First-principles data

Sc2Pt4InAl in P-3m1 / DFT (r2SCAN) / plasma energy ħω_p: 4.52 eV / root-mean-square Fermi velocity: 4.84 ×10⁵ m/s / ρ<sub>0λ</sub> product: 13.5 ×10⁻¹⁶ Ω m² / smallest intraband plasma frequency: 3.79 eV / plasma frequency along the direction where it is highest: 4.85 eV / resistivity scaling figure of merit ρλ for the best axis: 12.0 ×10⁻¹⁶ Ω m²
MoFe11C4 in P1 / DFT (r2SCAN) / DOS at the Fermi level: 0.54 per eV per atom
Zr<sub>5</sub>Mn in C2/m, No. 12 / DFT (r2SCAN) / d<sub>NN</sub>(Zr–Mn): 2.85 Å / shortest Zr–Zr distance: 3.01 Å
CsPmSiO4 in P21/m / DFT (r2SCAN) / energy separation between the two highest valence bands: 0.00 eV
SrZrNi2As2 in P63/mmc / DFT (r2SCAN) / average partial charge on strontium by Bader partitioning: 1.38 e / average partial charge on zirconium by Bader partitioning: 1.70 e / average partial charge on nickel by Bader partitioning: -0.44 e / average partial charge on arsenic by Bader partitioning: -1.10 e
HfBi<sub>4</sub> in P4/mcc, No. 124 / r2SCAN+rVV10 / Bi quadrupolar coupling magnitude: 781 MHz / highest Bi NQR frequency: 128 MHz
SrCoPuO<sub>6</sub> in P-31c, No. 163 / hybrid DFT (HSE06) / calculated E<sub>g</sub>: 2.5 eV
Pt<sub>2</sub>ZnAl<sub>3</sub> in Pmc2<sub>1</sub>, No. 26 / DFT (r2SCAN) / DOS at the Fermi level: 0.17 per eV per atom